Simulation summary

compound & symmetry & system & theory & remark & result \\
\hline
tetragonal FePt$_5$Zn$_4$ & P4/mmm, no. 123 & - & HSE06 & - & density of states within about 0.2 eV of the Fermi level 0.238 states/eV per atom; spin polarisation near the Fermi level -20.86 %; largest spin moment on one atom 3.579 μB \\
monoclinic V$_4$Pd$_4$Ag$_3$Au & C2, no. 5 & - & r2SCAN & doubtful: it includes the strain energy of another functional's geometry & formation energy -0.04 eV per atom \\
tetragonal AuSnSb$_2$ & I$\bar{4}$2d, no. 122 & - & mBEEF & - & density of states within about 0.4 eV of the Fermi level 0.441 states/eV per atom \\
Ca2HgI4 & R-3m & neutral Ca vacancy, 28-atom cell, from the pure elements & LDA & doubtful: it includes the strain energy of another functional's geometry & formation energy 5.06 eV \\
tetragonal YRhPt$_2$ & P4/mmm, no. 123 & neutral Pt on the Y site (Pt$_{Y}$), 32-atom simulation cell, with respect to the elemental phases & HSE06 & doubtful: it includes the strain energy of another functional's geometry & formation energy 4.26 eV \\
tetragonal CaMnFeSi$_2$ & I$\bar{4}$m2, no. 119 & (100) facet, 7.7 Å thick & v2-sregTM & doubtful & spin polarisation near the Fermi level 21.62 % \\
tetragonal ZrNbSn & I4/mmm, no. 139 & Si-on-Sn substitution (Si$_{Sn}$), 1 out of 10 & HSE06 & - & density of states within about 0.4 eV of the Fermi level 0.452 states/eV per atom \\
MgIr2Sn2 & Pmmn & neutral Ir vacancy (8-fold site), 30-atom cell & r2SCAN-L & - & density of states within about 0.4 eV of the Fermi level 0.374 states/eV per atom \\